Simulation summary

| formula | space group | case | theory | remark | result |
|---|---|---|---|---|---|
| monoclinic CaY₂S₃O | Cm | - | HSE06 | - | frequency of the lowest Γ-point optical mode (negative values denote imaginary frequencies) 96.68 cm⁻¹ |
| cubic Mo₆PtIr | Pm3̄ | - | HSE06 | doubtful: it includes the strain energy of another functional's geometry | E_form -0.05 eV per atom |
| Cu2In2SSe3 | C2 | - | PBEsol | - | average volume per atom 23.2 Å³/atom |
| EuGe2-type BaSi₂ | - | uniaxial strain ε = -1.6% along [112̄0] | r2SCAN | - | total EPC strength λ 0.343; mean free path of electrons at 300 K 9.257 nm |
| trigonal Sc₂MnOs₂Sn | P3̄m1 | - | r2SCAN+rVV10 | - | average volume per atom 16.7 Å³/atom |
| tetragonal MnPdCuGe₂ | I4̄m2 | - | HSE03 | - | calculated electronic band gap 0.00 eV |
| monoclinic C₂BiO₃ | C2/m | -2.4% (100) biaxial strain, out-of-plane dimension fixed | HSE06+D3 | - | calculated minimum direct band gap 3.756 eV; E(ε) − E(0) 10.58 meV/atom; avg. in-plane stress (+ = tension) -4.710 GPa |
| trigonal CdHgZn₄S₆ | P3m1 | - | PET-OMat-S+D3(BJ) (machine-learned potential) | - | elastic tensor component C44 20.58 GPa; ν_VRH 0.340; speed of sound (longitudinal, polycrystalline) 4.508 km s⁻¹; S-wave velocity of the polycrystalline material 2.220 km s⁻¹; θ_D from elastic constants 267.4 K |
| trigonal NaPbIrH₆ | P3m1 | - | DD-RSH-CAM | - | calculated minimum direct band gap 3.881 eV |
| monoclinic ordered NaScS₁.₅Te₀.₅ | C2 | - | HSE06 | - | calculated minimum direct band gap 3.502 eV |
| cubic HfRh₂Zn | Fm3̄m | - | MACE-MPA-0 (machine-learned potential) | - | average volume per atom 15.4 Å³/atom |
| monoclinic ordered In₀.₅Al₀.₅Cl₃ | C2 | ε_biax = +1% in the (001) plane | r2SCAN+D3(BJ) | without LO-TO splitting | highest phonon wavenumber at q = 0 (without LO–TO splitting) 369 cm⁻¹ |